Calculated properties

Within PBE0-D3(BJ)/SMD//B3LYP-D4, the aqueous cleavage of the Si-O bond of Si(NHSiH3)2(OH)-OSiH3 (a cluster model of silicon oxynitride) by water (3 further explicit waters, in pure water, associative path) (remark: this method missed its lab check; in ωB97M-V/SMD it lies below a neighboring minimum, so is no barrier from that side) is found to have a ΔG(separated reactants → TS1) for Si-O formation with 2 H transfers at 25 °C of 75.8 kJ/mol and a Gibbs energy of the Si–O cleavage/H-transfer transition state TS2 at 25 °C relative to the reactants at infinite separation of 81.9 kJ/mol.
aqueous H2O2 oxidation of the Si–H bond in the SiGe model cluster Si(GeH3)2(OH)–H (microsolvated by 3 additional H2O, c(etchant) = 1 mol/L, oxidation in multiple steps) was studied in r²SCAN-D4/SMD//B3LYP-D4 (remark: this method missed its lab check; the change with temperature is unreliable), where its log10(k_Eyring/s⁻¹) per bond at 80 °C with 1 mol/L etchant equals 0.8.